Calculated properties

formula  symmetry  case  functional  remark  result
RuCo2PtAl4  No. 166  point defect Al_Pt^{×}, 32-atom supercell  GGA-PBEsol  -  DOS near EF (about ±0.4 eV) 0.423 states/eV per atom
Pt3In  No. 12  -  r²SCAN+SOC  -  DOS near EF (about ±0.4 eV) 0.577 states/eV per atom
BaPtPdIn2  No. 129  point defect V_Pd^{×}, 30-atom supercell  r²SCAN  -  DOS near EF (about ±0.4 eV) 0.542 states/eV per atom
Hf2Ta3VC6  No. 156  point defect Sc_Hf (site 2 of 2), site fraction 1/8  GGA-PBEsol  -  DOS near EF (about ±0.4 eV) 0.296 states/eV per atom
YCu2Sb2S2O4  I4/mmm  neutral Cu vacancy, 44-atom cell  HISS  -  DOS near EF (about ±0.4 eV) 0.192 states/eV per atom
Sc5ZrP6  No. 12  point defect Zr_Sc^{×} (site 2 of 3), 36-atom supercell  r²SCAN  -  DOS near EF (about ±0.4 eV) 0.221 states/eV per atom
Nb14WFe  No. 123  point defect V_Nb^{×} (site 1 of 5), 32-atom supercell  HSE  -  DOS near EF (about ±0.4 eV) 0.912 states/eV per atom
γ-Nb4N3  -  point defect Pb_Nb (5-fold site), with 12.5% lead  r²SCAN  -  DOS near EF (about ±0.4 eV) 0.415 states/eV per atom
NiAs-type aluminium phosphide  -  point defect Sn_P, site fraction 1/18  GGA-PBEsol  -  DOS near EF (about ±0.4 eV) 0.186 states/eV per atom
TaNb2Ir  No. 131  point defect N_i^{×}, 32-atom supercell  r²SCAN+D3(BJ)  doubtful: this method may have relaxed the cell to another structure than the given one  DOS near EF (about ±0.4 eV) 0.580 states/eV per atom
Sr2CaAl9  No. 166  -  HSE  -  DOS near EF (about ±0.4 eV) 0.341 states/eV per atom
L12 PtCu3  -  point defect Lu_Pt, site fraction 1/8  vdW-DF2  -  DOS near EF (about ±0.4 eV) 0.368 states/eV per atom
Mo3ReS6Se2  No. 25  -  DFT-LDA  doubtful: a reported test of magnetic order or of stability may not show what is said of it  DOS near EF (about ±0.4 eV) 0.293 states/eV per atom
MoSi2-type Au2Al  -  -  v2-sregTM  -  DOS near EF (about ±0.4 eV) 0.238 states/eV per atom
Sr2RuCoO6  No. 12  point defect V_Ru^{×}, 40-atom supercell  GGA-PBEsol  -  DOS near EF (about ±0.4 eV) 0.628 states/eV per atom; near-EF spin polarization -3.99 %; total spin moment ms of the cell 12.21 μ_B
Mg3HfCo8  No. 156  -  GGA-PBEsol  -  DOS near EF (about ±0.4 eV) 1.142 states/eV per atom; near-EF spin polarization -42.86 %; maximum atom-resolved spin moment 1.284 μ_B